| Compound | Symmetry | System | Theory | r2SCAN rms vibrational amplitude of Rb per Cartesian direction at 298 K [Å] |
|---|---|---|---|---|
| Rb2SnTe4 | Pnma | element: Rb | r²SCAN+rVV10, harmonic | 0.195 |